DFT results

Compound; Symmetry; Case; Method; Mean outward relaxation of the nearest neighbours around the defect [Å]; Largest atomic shift in the host crystal [Å]
MoVSe₄; Pmma; point defect v_Mo⁰, cell size N_atoms = 24; rVV10; 0.051; 0.509
Hf₂ZrC₃; C2/m; point defect V_C⁰ (next to 3 Hf and 3 Zr), cell size N_atoms = 24; r2SCAN; 0.073; 0.077
Hf₄Ru₅Zn; P4/mmm; point defect V_Ru⁰ (14-fold site), cell size N_atoms = 40; r2SCAN; -0.002; 0.034
quadruple perovskite LaFe₄Cu₃O₁₂; -; point defect V_Fe⁰, cell size N_atoms = 40; r2SCAN; 0.196; 0.212
MgCdZnO3; P-4m2; neutral Zn vacancy, 48-atom cell; r2SCAN; 0.298; 0.306
Ti₂NbSi₂; P4/mbm; point defect Nb_Ti⁰, cell size N_atoms = 30; r2SCAN; 0.024; 0.030
SrInSn4; Immm; neutral Sr vacancy, 24-atom cell; r2SCAN; -0.051; 0.146
Sc₄Rh₅In; P4/mmm; point defect Sc_Rh⁰ (next to 8 Sc), cell size N_atoms = 40; r2SCAN; 0.097; 0.098
Rb2Cu2STe; Amm2; neutral Cu-on-Te antisite, 36-atom cell; r2SCAN; 0.099; 0.215
LaCu2Zn10; P-1; neutral Cu vacancy, 26-atom cell; r2SCAN; -0.032; 0.104
LaY5Al4; P4/mmm; neutral La vacancy, 40-atom cell; r2SCAN; -0.111; 0.747
CeC₃O₆H₃; R3m; point defect V_C⁰, cell size N_atoms = 26; PBEsol; -0.326; 1.540
Hf₂InTe₄; P2/m; point defect V_Te⁰ (5-fold site), cell size N_atoms = 28; r2SCAN; -0.752; 3.098
Pt₆AuSn; P4/mmm; point defect V_Pt⁰ (next to 2 Au, 8 Pt and 2 Sn), cell size N_atoms = 32; r2SCAN; -0.059; 0.127
SrPd₂Bi; R3̄m; point defect V_Sr⁰, cell size N_atoms = 32; r2SCAN; -0.056; 0.328
PdCu2; I4/mmm; neutral Cu vacancy, 27-atom cell; r2SCAN; -0.033; 0.197
InGa5Al2P8; Pm; neutral Al-on-Ga antisite (site 1 of 5), 32-atom cell; r2SCAN; 0.001; 0.005
La₆IrCoPt₂; R3; point defect La_Pt⁰ (next to 1 Ir and 6 La), cell size N_atoms = 30; r2SCAN; 0.333; 0.753
Mn₅FeCo₆; Cmmm; point defect V_Co⁰ (next to 2 Fe and 6 Mn), cell size N_atoms = 36; r2SCAN; -0.062; 0.079
La₂YO₃; P3̄m1; point defect Y_La⁰, cell size N_atoms = 24; r2SCAN; -0.219; 0.251
Mg6CrNiO8; P4/mmm; neutral O vacancy (next to 1 Cr, 4 Mg and 1 Ni), 32-atom cell; r2SCAN; -0.053; 0.327
Ru₄Ir₄Co; I4/mmm; point defect V_Ru⁰, cell size N_atoms = 27; r2SCAN; 0.001; 0.029
Ag2Al; Cm; neutral Ag vacancy (site 1 of 4), 36-atom cell; r2SCAN; -0.050; 0.082
Ta5Si3N; P63/mcm; neutral Ta vacancy (8-fold site), 36-atom cell; r2SCAN; -0.124; 0.146
H₃CuZnO₃Cl; P2₁/m; point defect V_O⁰ (site 1 of 2), cell size N_atoms = 36; r2SCAN; -1.165; 1.316
AuGaSe₂; P4₂/m; point defect V_Se⁰, cell size N_atoms = 32; r2SCAN; -0.219; 0.813
MgPtAl₅; P4/mmm; point defect Al_Mg⁰, cell size N_atoms = 28; r2SCAN; -0.036; 0.106
LiCoPO₄ (lithium cobalt phosphate); C2/c; point defect P_Li⁰, cell size N_atoms = 42; r2SCAN; 0.143; 0.256
TiTaCo₂Al₄; P4mm; point defect V_Ti⁰, cell size N_atoms = 32; r2SCAN; -0.018; 0.166
Sr₂PtNi₃Ge₄; P4̄m2; point defect V_Ge⁰ (site 2 of 3), cell size N_atoms = 30; r2SCAN; 0.098; 0.164
PtCuPS₂; Cmc2₁; point defect Cu_Pt⁰, cell size N_atoms = 30; PBEsol; -0.015; 0.043
Ag₃TeS₃; P2₁/m; point defect V_S⁰ (site 1 of 3), cell size N_atoms = 28; PBEsol; -0.629; 1.244